First-principles data

- La₃ZnO₆ in Cmc2₁, neutral Zn-on-La antisite defect (site 1 of 2), 40-atom supercell, elemental reference states: PBEsol formation energy 8.75 eV
- Hf₅ZrS₂Se₁₀ in P1: rev-vdW-DF2 (remark: doubtful) electron band mass 0.45 mₑ
- Ga5N2P2As in Imm2, (100) surface, 5.5 Å film: HISS electron affinity 4.32 eV
- K₂CuCoH₆, thin film exposing the (112̄0) face, thickness ≈ 11 Å, indices referred to the ordered cell: HISS computed electronic band gap 2.55 eV
- PbO₂, thin film exposing the (110) face, approximately 9 Å thick: r2SCAN electron affinity 6.47 eV
- AgCuGa₂Te₂Se₂ in C2: B3LYP bulk modulus 44 GPa
- Sr2CaNbO6 in P21/c, neutral Nb vacancy, 40-atom cell, from the pure elements: WC (remark: doubtful: it includes the strain energy of another functional's geometry) formation energy 11.14 eV
- (110)-oriented Sc₂HfIn surface in P4/mmm, 6.9 Å thick layer: r2SCAN surface formation energy 1.32 J/m²